{"formula": "a-SiO2 (4.1 OH/nm²)", "case": "reaction WF6 → WF5* + F* (opening one of the surface's Si-O bonds), 1.45 nm² cell, gas at 10 Pa", "xc": "transition-state theory on HSE06-D3(BJ)//r2SCAN+rVV10", "remark": "r2SCAN+rVV10 missed its lab check on sticking probabilities; one patch of a glass that a learned potential made; the product can fall back, so it assumes a further step that takes 1 s; the slab has a lower form; with estimated vibrations", "log10 of the net rate per site in s⁻¹, ignoring competing reactions (150 °C)": -6.4, "log10 of the net rate per site in s⁻¹, ignoring competing reactions (250 °C)": -5.4, "log10 of the net rate per site in s⁻¹, ignoring competing reactions (350 °C)": -5.4, "log10 of the net rate per site in s⁻¹, ignoring competing reactions (450 °C)": -6.6}
{"formula": "amorphous Al2O3 with 7.2 OH per nm²", "case": "reaction [C6H6N]* + WCl5 → Cl* + [C6H6N]WCl4 at a full inhibitor layer of aniline (bound by aniline + OH* → C6H6N* + H2O; 4.5 per nm²), 1.11 nm² cell, gas at 10 Pa", "xc": "transition-state theory on rev-vdW-DF2//r2SCAN+rVV10", "remark": "not checked against measurements; one patch of a glass that a learned potential made; the slab has a lower form; the top may be a constrained point on the way into the layer; with estimated vibrations", "log10 of the net rate per site in s⁻¹, ignoring competing reactions (250 °C)": -23.4, "log10 of the net rate per site in s⁻¹, ignoring competing reactions (400 °C)": -18.5, "log10 of the net rate per site in s⁻¹, ignoring competing reactions (550 °C)": -15.3}
{"formula": "clean Ru(0001)", "case": "reaction [C6H17N2Si]* + Hf(OtBu)4 → OtBu* + [C6H17N2Si]Hf(OtBu)3* (Hf(OtBu)4 = tetrakis(tert-butoxo)hafnium) at a full inhibitor layer of bis(dimethylamino)dimethylsilane (bound by SiMe2(NMe2)2 → SiC6H17N2* + ½ H2; 1.9 per nm²), 1.57 nm² cell, gas at 10 Pa", "xc": "transition-state theory on r2SCAN+rVV10", "remark": "not checked against measurements; a structure isn't fully relaxed; from a constrained structure, not a true saddle; the final products' energy is unknown; with estimated vibrations", "log10 of the net rate per site in s⁻¹, ignoring competing reactions (150 °C)": -41.6, "log10 of the net rate per site in s⁻¹, ignoring competing reactions (250 °C)": -34.7, "log10 of the net rate per site in s⁻¹, ignoring competing reactions (350 °C)": -30.0}
{"formula": "clean W(110)", "case": "reaction HfCp(NMe2)3 → C11H22HfN3* + H* (by C-H scission; HfCp(NMe2)3 = (cyclopentadienyl)tris(dimethylamido)hafnium) at a full inhibitor layer of pyridine (bound by pyridine → C5H4N* + ½ H2; 4.7 per nm²), less one molecule per cell,, 1.48 nm² cell, gas at 10 Pa", "xc": "transition-state theory on optB88-vdW//r2SCAN+rVV10", "remark": "not checked against measurements; a product has no bond to the surface, and might desorb; assumes that the H is carried off; the inhibitors move aside, over an unknown barrier; with estimated vibrations", "log10 of the net rate per site in s⁻¹, ignoring competing reactions (150 °C)": -8.3, "log10 of the net rate per site in s⁻¹, ignoring competing reactions (250 °C)": -8.1, "log10 of the net rate per site in s⁻¹, ignoring competing reactions (350 °C)": -7.9}
{"formula": "a-Si3N4 with 4.3 F/nm² and 4.3 NH/nm²", "case": "reaction F* + MoCl5 → Cl* + MoFCl4, 1.16 nm² cell, gas at 10 Pa", "xc": "transition-state theory on optB88-vdW//r2SCAN+rVV10", "remark": "r2SCAN+rVV10 missed its lab check on sticking probabilities; a lower path may exist; its edge-sharing tetrahedra may be unusually reactive; one patch of a glass that a learned potential made; the slab has a lower form; with estimated vibrations", "log10 of the net rate per site in s⁻¹, ignoring competing reactions (150 °C)": -4.8, "log10 of the net rate per site in s⁻¹, ignoring competing reactions (250 °C)": -4.1, "log10 of the net rate per site in s⁻¹, ignoring competing reactions (350 °C)": -3.5, "log10 of the net rate per site in s⁻¹, ignoring competing reactions (450 °C)": -3.1}
{"formula": "pristine TiN(100)", "case": "reaction RuO4 → RuO3* + O* at a full inhibitor layer of pyridine (bound by pyridine → C5H4N* + ½ H2; 4.5 per nm²), 1.78 nm² cell, gas at 10 Pa", "xc": "transition-state theory on optB88-vdW//r2SCAN+rVV10", "remark": "not checked against measurements; from a constrained structure, not a true saddle; its electronic state is in doubt; other bonds change too; the adsorbed precursor is ionized, so this holds only at about one per cell; with estimated vibrations", "log10 of the net rate per site in s⁻¹, ignoring competing reactions (150 °C)": 4.3, "log10 of the net rate per site in s⁻¹, ignoring competing reactions (250 °C)": 4.3, "log10 of the net rate per site in s⁻¹, ignoring competing reactions (350 °C)": 4.2}
{"formula": "a-HfO2 (6.7 OH/nm²)", "case": "reaction O-H* + HfCp(OMe)3 → O-Hf(C5H5)(OMe)2* + MeOH (HfCp(OMe)3 = (cyclopentadienyl)trimethoxohafnium), 1.19 nm² cell, gas at 10 Pa", "xc": "transition-state theory on HSE06-D3(BJ)//r2SCAN+rVV10", "remark": "r2SCAN+rVV10 missed its lab check on sticking probabilities; includes a surface proton's move; one patch of a glass that a learned potential made", "log10 of the net rate per site in s⁻¹, ignoring competing reactions (150 °C)": 3.8, "log10 of the net rate per site in s⁻¹, ignoring competing reactions (250 °C)": 4.1, "log10 of the net rate per site in s⁻¹, ignoring competing reactions (350 °C)": 4.1, "log10 of the net rate per site in s⁻¹, ignoring competing reactions (450 °C)": 4.0}
{"formula": "bare Mo(110)", "case": "reaction Hf(NMe2)4 → Hf(NMe2)3* + NMe2* (Hf(NMe2)4 = tetrakis(dimethylamido)hafnium) at a full inhibitor layer of bis(dimethylamino)dimethylsilane (bound by SiMe2(NMe2)2 → SiC6H17N2* + ½ H2; 2.0 per nm²), 1.54 nm² cell, gas at 10 Pa", "xc": "transition-state theory on r2SCAN+rVV10", "remark": "not checked against measurements; from a constrained structure, not a true saddle; the final products' energy is unknown; the inhibitors move aside, over an unknown barrier; with estimated vibrations", "log10 of the net rate per site in s⁻¹, ignoring competing reactions (150 °C)": -43.6, "log10 of the net rate per site in s⁻¹, ignoring competing reactions (250 °C)": -36.4, "log10 of the net rate per site in s⁻¹, ignoring competing reactions (350 °C)": -31.6}